| Crystal | System | Theory | Remark | Direction-averaged optical permittivity |
|---|---|---|---|---|
| HfO2:Al,Ti (P21/c monoclinic), Al on 12.5% and Ti on 6.25% of cation sites, compensating vacancies on 3.12% of O sites | stress-free, one quasi-random Hf26Al4Ti2O62 cell | r2SCAN+rVV10 | not checked against measurements | 4.49 |